Computed values

4H-silicon carbide, (B_Si + Va_Si) complex / hybrid DFT (HSE06) (remark: B_Si–v_Si can rearrange into a lower defect; another spin is within 0.1 eV) / net magnetic moment of the defect with charge -1: 0 μB / net magnetic moment of the defect with charge -2: 3 μB / net magnetic moment of the defect with charge -3: 2 μB
AlN (aluminum nitride), (Ga_Al + Va_N) complex / hybrid DFT (HSE06) / net magnetic moment of the defect with charge +3: 0 μB / net magnetic moment of the defect with charge +2: 1 μB / net magnetic moment of the defect with charge +1: 0 μB / net magnetic moment of the defect with charge 0: 1 μB / net magnetic moment of the defect with charge -1: 0 μB / net magnetic moment of the defect with charge -2: 1 μB
diamond cubic Si (Fd-3m), As on Si's site next to a vacancy of Si / hybrid DFT (HSE06) (remark: another spin is within 0.1 eV) / net magnetic moment of the defect with charge -1: 0 μB
CuAu-I ordered In0.5Ga0.5As (P-4m2), (Be_Ga + Va_In) complex, an ordered alloy / hybrid DFT (HSE06) (remark: Be_Ga–v_In can rearrange into a lower defect; another spin is within 0.1 eV) / net magnetic moment of the defect with charge -2: 2 μB